First-principles data

PBE predicts that a neutral C vacancy in La2C3 (space group I-43d) (40-atom cell) (remark: doubtful: the result may have an error that comes from the set-up or the analysis) has an average outward displacement of the defect's nearest neighbors of -0.243 Å.